Crystal & Symmetry & Case & Method & Remark & Result \\
\hline
diamond cubic Si & - & point defect Re(i), charge 0, spin 1/2, about D2 symmetry, nucleus: Si with 4 Si at 2.35 to 2.39 Å and 1 Re at 2.72 Å, 2.72 Å from the atom with the most spin, mean of 2 alike, the higher in isotropic coupling's size of 2 such & hybrid DFT (HSE06) & sensitive to the k-mesh & net spin on the atom (in its Voronoi cell) 0.007 electrons; net s spin on the atom (in its PAW sphere) -0.003 electrons; net p spin on the atom (in its PAW sphere) -0.010 electrons; net d spin on the atom (in its PAW sphere) 0.007 electrons \\
4H-SiC & P6_3mc & point defect Zn(Si), 4H polytype, charge -1, spin 1/2, on the hexagonal site of Si, about Cs symmetry, nucleus: Si with 4 C at 1.86 to 1.90 Å, 1.86 Å from the atom with the most spin, mean of 2 alike & PBEsol on HSE06 geometries & a mean over unlike nuclei or directions & net spin on the atom (in its Voronoi cell) 0.009 electrons \\